DFT results

At the DFT-r2SCAN level, ordered CaHf₀.₅Zr₀.₅Sb₀.₅P₁.₅ (No. 6) (biaxially strained by -1% in the (001) plane) shows a cell parameter a of 6.762 Å, a lattice constant b of 3.878 Å, a c-axis length of 7.229 Å, a density of 5.205 g/cm³, a mean nearest-neighbour (NN) spacing of 2.722 Å and a distance from hafnium to the closest atom in its first coordination shell of 2.605 Å.

At the DFT-r2SCAN level, NbRh₅ (No. 65) (biaxially strained by -1.2% in the (001) plane) shows a cell parameter a of 3.803 Å, a lattice constant b of 11.37 Å, a c-axis length of 3.907 Å, a density of 11.95 g/cm³, a mean nearest-neighbour (NN) spacing of 2.662 Å and a distance from niobium to the closest atom in its first coordination shell of 2.654 Å.

According to DFT-r2SCAN, Ti₂Rh₄Ni₂B (No. 139) has a cell parameter a of 5.547 Å, a c-axis length of 7.374 Å, a density of 9.302 g/cm³ and a mean nearest-neighbour (NN) spacing of 2.136 Å.

At the DFT-r2SCAN level, Ag₂CaPbCl₆ (No. 146) shows a cell parameter a of 7.008 Å, a c-axis length of 18.96 Å, a density of 4.174 g/cm³ and a mean nearest-neighbour (NN) spacing of 2.711 Å.